Calculated properties

Compound & Space group & Case & Functional & Remark & Result \\
\hline
oxide argyrodite Li$_{6}$PO$_{5}$Br & - & (001) biaxial strain, ε = +1.5% & DFT (PBEsol) & doubtful & hole mass (harmonic mean over directions) 2.454 m_e \\
Bi2AlS4Cl & C2/m & at 1.5 GPa & DFT (PBEsol) & doubtful: it relaxed to a cell whose proportions differ from the given one's by over 8% & hole mass (harmonic mean over directions) 0.675 m_e \\
CsTaSb2O8 & C2/m & - & TASK & doubtful & hole mass (harmonic mean over directions) 2.842 m_e \\
Ca4SbS2Cl & I4/mmm & - & DFT (PBEsol) & - & hole mass (harmonic mean over directions) 0.381 m_e; shear modulus (Hill average) 30.70 GPa; Young's modulus (Hill average) 75.67 GPa; elastic constant C11 111.5 GPa; elastic constant C12 17.24 GPa \\
monoclinic O2 Te1 & C2/c & - & r2SCAN+D3(BJ) & - & hole mass (harmonic mean over directions) 0.986 m_e \\
tetragonal Al1 Ga1 Li2 Se4 & I$\bar{4}$ & - & DFT (LDA) & - & hole mass (harmonic mean over directions) 0.487 m_e \\
trigonal O8 Si1 Sr1 Ta1 V1 & P3 & - & DFT (PBEsol) & doubtful & hole mass (harmonic mean over directions) 2.025 m_e \\
rhombohedral Cs1 Sb1 Te2 & R3m & +2.4% [0001]/[11$\bar{2}$0] shear strain & DFT (r2SCAN) & doubtful & hole mass (harmonic mean over directions) 1.374 m_e \\
rhombohedral B1 Ga4 P5 & R3m & - & PBEsol+D3 & - & hole mass (harmonic mean over directions) 0.224 m_e \\
monoclinic Cu2 Se3 Si1 & Cc & - & DFT (r2SCAN) & - & hole mass (harmonic mean over directions) 0.291 m_e \\
orthorhombic Ba1 Nb2 O6 & Pmma & (010) biaxial strain, ε = +1.6% & EV93 & doubtful & hole mass (harmonic mean over directions) 2.410 m_e \\
monoclinic Co1 I3 & C2/m & uniaxial [010] strain of +1.6%, laterally clamped & rev-vdW-DF2 & doubtful & hole mass (harmonic mean over directions) 1.513 m_e \\